Simulation summary

According to rev-vdW-DF2, solid Cu2(C10H22N3)2 (C10H22N3 has SMILES CC(C)N=C([N-]C(C)C)NC(C)C) (molecular crystal, space group C2/c, 2 formula units per primitive cell) has a density of 1.320 g/cm³ and a lattice constant along the unique axis of 5.857 Å. According to r²SCAN+rVV10 with PBEsol's Born charges and ε∞, the rutile polymorph of TiO2 ((101) film strained 25% of the way to the lattice of MoO2, space group P1, the ideal rutile cell's axes, single domain at 0 K and fixed strain) (remark: this method missed its lab check; its symmetry isn't settled; undoped rutile TiO2 comes out much too soft) has a lowest principal static permittivity of 215, a middle principal static permittivity of 277 and a highest principal static permittivity of 520. According to HSE06-D3(BJ)//r²SCAN+rVV10, the reaction N-[C4H8O]* + HfCp2Me2 → N-Hf(C5H5)2Me* + [C4H8O]Me* (HfCp2Me2 = bis(cyclopentadienyl)dimethylhafnium) at a full inhibitor layer of butanal (bound by butanal → C4H8O*; 0.9 per nm²) on a-Si3N4 with 4.3 NH2/nm² and 4.3 NH/nm² (lateral cell area: 1.16 nm²) (remark: not checked against measurements; a structure isn't fully relaxed; from a constrained structure, not a true saddle; its edge-sharing tetrahedra may be unusually reactive; one patch of a glass that a learned potential made; the slab has a lower form) has a transition-state energy (relative to the separated reactants) of 3.73 eV and an activation barrier (from the adsorbed state) of 4.72 eV. According to r²SCAN-D4//ωB97X-D3(BJ), the gas-phase ion-pair formation e⁻ + BH(NMe2) → B(NMe2)⁺ + H⁻ + e⁻ (remark: not checked against measurements) has a thermochemical threshold energy at 0 K of 10.61 eV. According to B2GP-PLYP-D3(BJ)//ωB97X-D3(BJ), the gas-phase dissociative ionization e⁻ + WO2(NMe2) → WO(NMe2)⁺ + O + 2 e⁻ (remark: not checked against measurements; a ground state's spin is unsure) has a thermochemical threshold energy at 0 K of 14.70 eV. At the ωB97M-V//ωB97X-D3(BJ) level, the gas-phase dissociation Ag(allyl)⁺ → Ag + allyl⁺ (remark: not checked against measurements) shows a dissociation energy at 0 K of 2.31 eV. According to r²SCAN+rVV10, wurtzite ZnO with Be on 25% of the cation sites ((0001) film at 0% biaxial strain, one quasi-random Zn36Be12O48 cell) (remark: this method missed its lab check) has an optical permittivity perpendicular to c of 3.87 and an optical permittivity along c of 3.95. At the rev-vdW-DF2//r²SCAN+rVV10 level, the reaction O-H* + SiMe3(OMe) → O-SiMe2(OMe)* + CH4 (first ligand exchange) on α-cristobalite SiO2(101) with 4.9 single silanols per nm² (1.63 nm² cell) (remark: not checked against measurements) shows an adsorption energy before reaction (negative if bound) of -0.75 eV, a reaction energy (from the separated reactants to the separated products) of -1.77 eV, a reaction energy (from the separated reactants to the adsorbed products, before desorption) of -1.93 eV and a desorption energy of the gaseous product of 0.15 eV.